DFT results

With r2SCAN, we obtain for Sr3Mn2O8 (space group R-3m) a calculated Eg^dir of 1.97 eV.
With PBE, we obtain for rhombohedral Cs2Fe2O3Cl2 (space group R32) an atomic volume of 28.7 Å³ per atom.
Calculations on orthorhombic MgClF (space group Pnma) with PBE yield an atomic volume of 18.7 Å³ per atom.
Calculations on tetragonal Tl2PdCl4F2 (space group I4/mmm) with r²SCAN+rVV10 yield a ΔHf of -1.23 eV per atom.
Calculations on LaCuOS (space group P4/nmm) (gap: HSE06, wavelength: 589, thickness: 500) with an independent-particle absorption spectrum (r²SCAN, shifted to HSE06's gap) yield a calculated offset of the absorption edge above Eg of 0.12 eV, a spread of the absorption onset energy E_onset between polarisations of 0.60 eV, an α(589 nm) of 0.00 per μm, a theoretical maximum solar cell efficiency for a film 500 nm thick of 4.5 %, an optical constant n at 589 nm of 2.60 and a double refraction for 589 nm light of 0.142.
With r²SCAN+U, we obtain for monoclinic FeP2O6 (space group C2/c) a calculated Eg^dir of 3.16 eV.
Calculations on hexagonal TaTeSe (space group P6_3mc) with optB86b-vdW yield a magnetic moment per atom of 0.00 Bohr magnetons per atom.
Calculations on monoclinic FeTa2S6 (space group Cm) with r²SCAN+rVV10 yield a ρ of 6.13 g/cm3, an energy above the convex hull of competing phases of 42 meV per atom and an E_coh per atom of 5.41 eV per atom.